Computed values

hexagonal Bi2PtSr6 (10-10) in P-62m, #189, slab thickness = 7.6 Å | HSE06 | computed bandgap energy 0.00 eV
CaCuSb in P63/mmc, neutral Sb vacancy, 24-atom cell, from the pure elements | PBEsol | E_form 3.41 eV
monoclinic ordered Cd0.125Hg0.125Zn0.75Te0.875Se0.125 in Cm, #8 | r2SCAN | computed bandgap energy 0.82 eV
rhombohedral Ag2PdBa (10-10) in R-3m, #166, slab thickness = 8.0 Å | HSEsol (remark: doubtful: it includes the strain energy of another functional's geometry) | γ_surf 0.72 J/m2
monoclinic ordered HfNbS3.5Te0.5 in Cm, #8, N_S defect (site 2 of 7), 1 out of 14 | rVV10 | substitution energy E_sub 0.64 eV
monoclinic zirconium disilicide in C2/c, #15, Mn_Zr defect, 1 out of 10 | r2SCAN | electronic density of states near the Fermi level (within about 0.4 eV) 0.226 states/eV per atom | spin polarisation in the vicinity of the Fermi level 6.14 % | net spin magnetization integrated over the cell 3.99 μB | maximum site-projected spin moment 3.666 μB
monoclinic HfH2Se2 in C2/m, #12 | HSE06 | computed direct band gap 2.309 eV
tetragonal Mn4WNb5 in P4/mmm, #123 | MACE-MPA-0 (machine-learned potential) | formation energy -0.11 eV/atom
Sc3RuGa2Al3 in P-62m, (10-10) surface, 5.7 Å film | HSEsol | E_vac − E_F 3.38 eV
Cs2RbK2CuSb2 in R-3m, neutral Cs-on-K antisite, 32-atom cell | LDA | computed maximum gap around the Fermi energy 0.765 eV | computed ε(lowest unoccupied) − ε(highest occupied) 0.765 eV
hexagonal Pd2RhY3Mg3 in P-62m, #189 | SevenNet-l3i5 (machine-learned potential) | second-order elastic constant C44 27.22 GPa | ν_H 0.386 | polycrystalline P-wave velocity 4.164 km/s | transverse wave speed c_T in a polycrystalline solid 1.796 km/s | Θ_D (elastic) 216.6 K
2H-molybdenum diselenide in P63/mmc, #194, vanadium substituting for Mo, V doping level: 12.5% | r²SCAN+D3(BJ) (remark: doubtful: the moment doesn't fit the electron count, so bands are partly filled on this k-mesh) | computed maximum gap around the Fermi energy 0.638 eV | computed ε(lowest unoccupied) − ε(highest occupied) 0.000 eV [experimental value: undoped MoSe2 (2H, P63/mmc): band gap 1.1 eV (indirect, bulk)]
CoPt3 in Pm-3m, Au substituting for Pt, 1 in 24 | r²SCAN+rVV10 (remark: doubtful) | net spin magnetization integrated over the cell 23.48 μB
FeAl5 in P21/m, neutral Fe interstitial, 36-atom cell | PBEsol | electronic density of states near the Fermi level (within about 0.4 eV) 0.449 states/eV per atom
In3GaAsSb3 in R3m, (11-20) surface, 6.7 Å film | r2SCAN | average distance from each atom to its closest neighbor 2.691 Å | film thickness (nucleus to nucleus) 5.208 Å | separation of the closest pair of atoms 2.613 Å
monoclinic PtBa6As2 (010) in C2/m, #12, slab thickness = 4.6 Å | rMS-RPBEl (remark: doubtful: the gap is so narrow that the bands may be crossed or inverted) | computed direct band gap 0.132 eV